Calculated properties

Ag₃Cu₅ (P2/m, #10), -1.5% biaxial strain in the (001) plane by r2SCAN meta-GGA -> V/N 13.7 Å3/atom